Calculated properties

DFT (PBEsol) gives Ru<sub>2</sub>AlSi (#123) an elastic constant C13 of 150.4 GPa, an elastic constant C33 of 419.7 GPa, an elastic constant C44 of 117.2 GPa, a Poisson's ratio (Hill average) of 0.279, a longitudinal speed of sound in a polycrystal of 7.058 km/s and a transverse speed of sound in a polycrystal of 3.909 km/s.

HSE06 hybrid DFT predicts that the (100) surface of CsK2OsO4 (I-4m2) (16.0 Å film) has a largest spin moment on one atom of 0.425 μB.

r²SCAN+D4 gives CsTlF<sub>2</sub>(010) surface (#12) (8.3 Å slab) an electron affinity of 1.1 eV.

DFT (PBEsol) predicts that Sb5Se5S2 (C2/m) has an elastic Debye temperature of 155.1 K.

HSE06 hybrid DFT predicts that Na<sub>2</sub>LiTlCl<sub>6</sub> (#146) (remark: doubtful) has a calculated widest gap near the Fermi level of 3.818 eV.

HSE06 hybrid DFT predicts that a neutral vacancy on the Si sublattice (VSi) (next to 1 Ge and 3 Si) in Sn<sub>6</sub>GeSi<sub>3</sub> (#1) (30-atom supercell, elemental reference states) (remark: doubtful: it includes the strain energy of another functional's geometry) has a defect formation energy of 1.8 eV.

GW (G₀W₀@r²SCAN) gives InGa<sub>4</sub>Sb<sub>5</sub> (#44) an onset of strong absorption (10 per μm) of 1.973 eV, a reflectance at 589 nm of 42.71 %, a refractive index at 193 nm of 0.987 and an extinction coefficient at 193 nm of 2.586.

SG4 gives ZnMoN<sub>2</sub>(11-20) surface (#186) (7.2 Å slab) (remark: doubtful: it includes the strain energy of another functional's geometry) a surface energy of 2.7 J/m².